Calculated properties

* Au3In5Sb (space group Imm2): r²SCAN net moment 0.00 μB per atom